Calculated properties

## B1 magnesium oxide, ε_biax = +2% in the (110) plane, all other strains zero
r2SCAN+rVV10 results
calculated band gap: 5.3 eV
experiment: unstrained MgO (Fm-3m): band gap = 7.77 eV